When ZrZn2Ga3 (space group Cmmm) is calculated with r2SCAN, the C11 is 167 GPa, the C12 is 68.9 GPa, the C13 is 66.9 GPa, the C22 is 153 GPa, the C23 is 71.6 GPa and the C33 is 178 GPa.

We ran r2SCAN+U on NaGdCu2F8 (space group I422) and found that its net magnetic moment μ is 0.42 Bohr magnetons per atom.

When Ba6SbS2Cl3 (space group C2/m) is calculated with r2SCAN+rVV10, the CIELAB lightness L* is 42, the CIELAB a* is -7, the b* is -3 and the chroma C* is 7.

When Sr3IrC4 (space group C2/m) is calculated with r2SCAN, the (ρλ)_max (worst transport axis) is 67.5 ×10⁻¹⁶ Ω m².

We ran r2SCAN on Ag6In (space group R-3) and found that its ħω_p is 7.80 eV, its Fermi-surface rms average of vF is 12.2 ×10⁵ m/s, its electrical resistivity times electron MFP is 10.4 ×10⁻¹⁶ Ω m², its minimum plasma energy ħω_p is 7.77 eV, its maximum plasma frequency is 7.81 eV and its electrical resistivity times electron mean free path (ρ·λ) for transport along the best axis is 9.95 ×10⁻¹⁶ Ω m².

When YPd5P2 (space group Immm) is calculated with r2SCAN, the spectral reflectance R(λ) at 450 nm is 41 %, the spectral reflectance R(λ) at 550 nm is 47 %, the spectral reflectance R(λ) at 633 nm is 53 % and the spectral reflectance R(λ) at 650 nm is 54 %.

We ran r2SCAN on Sr6Mg5In (space group Cmmm) and found that its mean atoms-in-molecules (AIM) basin volume for Sr is 24.9 Å^3, its mean atoms-in-molecules (AIM) basin volume for Mg is 45.8 Å^3 and its mean atoms-in-molecules (AIM) basin volume for In is 55.6 Å^3.

We ran r2SCAN on Sr3Ga2GeSi (space group Imm2) and found that its mean atoms-in-molecules (AIM) basin volume for Sr is 21.4 Å^3, its mean atoms-in-molecules (AIM) basin volume for Ga is 25.4 Å^3, its mean atoms-in-molecules (AIM) basin volume for Ge is 37.9 Å^3 and its mean atoms-in-molecules (AIM) basin volume for Si is 37.4 Å^3.